According to PBEsol on HSE06 bands with spin–orbit coupling, B4 MgSe has a directionally averaged electron mobility at 300 K of 293.9 cm² V⁻¹ s⁻¹, a basal-plane component of the electron mobility tensor at 300 K of 303.1 cm² V⁻¹ s⁻¹, a c-axis electron mobility μ_n (300 K) of 275.5 cm² V⁻¹ s⁻¹, a directionally averaged hole mobility at 300 K of 17.84 cm² V⁻¹ s⁻¹, a hole mobility in the ab plane at 300 K of 11.85 cm² V⁻¹ s⁻¹ and a hole mobility μ_h along [001] at 300 K of 29.83 cm² V⁻¹ s⁻¹.